Simulation summary

## cubic ferroferric oxide, at 5 gigapascals
GGA-PBEsol results
remark: doubtful: the run may have ended in a false, metastable or unconverged electronic or spin state; without LO-TO splitting
top optical phonon: 644 cm⁻¹
lab value: Fe3O4 (magnetite, Fd-3m) at ambient pressure: highest zone-centre phonon 668 cm⁻¹ (single crystal, A1g, highest of the Raman-active modes, polarized Raman)

## tetragonal SnPb<sub>3</sub>SeTe<sub>3</sub> (P4/mmm, tetragonal)
GFN1-xTB (tight binding) results
remark: without LO-TO splitting
top optical phonon: 175 cm⁻¹

## fluorite-type strontium chloride (Fm-3m, cubic), (111) biaxial strain, ε = +1.2%
GGA-PBEsol results
remark: without LO-TO splitting
top optical phonon: 179 cm⁻¹

## trigonal In<sub>3</sub>Ni<sub>2</sub> (P-3m1, trigonal), uniaxial strain ε = -1.6% along [11-20]
r²SCAN results
remark: without LO-TO splitting
top optical phonon: 207 cm⁻¹